Mo2P2Sb3 [Imm2] was studied in r2SCAN+rVV10, where its heat of formation equals -0.28 eV per atom.
Within r2SCAN, CuLaN2Zr [P4/mmm] is found to have a heat of formation of -1.15 eV per atom.
Within r2SCAN, Be2Fe [Fd-3m] is found to have a heat of formation of -0.23 eV per atom.
Within r2SCAN0, BeCl4Li2 [R-3] is found to have a heat of formation of -1.91 eV per atom. Experimentally, BeCl4Li2 (phase not stated) has a formation enthalpy of -1320 kJ/mol, or -1.9544 eV/atom (298 K).
Within r2SCAN+rVV10, CoTe5Zn3 [Pmma] is found to have a heat of formation of -0.31 eV per atom.
CrLaO6SrTc [P21] was studied in r2SCAN+U, where its heat of formation equals -2.84 eV per atom.
Within r2SCAN, Cu5O4F [P21/m] is found to have a heat of formation of -0.86 eV per atom.
O7TiW2 [Pnna] was studied in r2SCAN+U+rVV10, where its heat of formation equals -2.43 eV per atom.
Within r2SCAN, BaMg2Sn [Cmcm] is found to have a heat of formation of -0.43 eV per atom.
Ni3PdSb3 [Cmcm] was studied in r2SCAN+rVV10, where its heat of formation equals -0.23 eV per atom.
Within r2SCAN, AuHf2Na3O6 [Cm] (without spin polarization) is found to have a heat of formation of -2.49 eV per atom.
Within r2SCAN+rVV10, AlAs3V2 [Amm2] is found to have a heat of formation of -0.58 eV per atom.